[PBEsol on HSE06 geometries] AlN, point defect Fe_Al, charge -1, spin 2, about Cs symmetry, nucleus: Al with 4 N at 1.84 to 1.91 Å, 3.11 Å from the atom with the most spin, mean of 2 alike (remark: not a gapped ground state in this method; the isotropic part lacks core polarization): isotropic ²⁷Al hyperfine coupling a = 2.91 MHz, axial ²⁷Al hyperfine coupling b (A∥ = a + 2b) = 0.57 MHz
[PBEsol on HSE06 geometries] theta-Al₂O₃, Vac_O–Vac_O complex, charge +1, spin 1/2, on the O site with 3 Al at a mean 1.83 Å and the O site with 3 Al at a mean 1.79 Å, about C1 symmetry, nucleus: Al with 5 O at 1.84 to 1.98 Å, 3.32 Å from the atom with the most spin (remark: this charge is never the stable one; the isotropic part lacks core polarization): isotropic ²⁷Al hyperfine coupling a = 86.7 MHz, axial ²⁷Al hyperfine coupling b (A∥ = a + 2b) = 7.47 MHz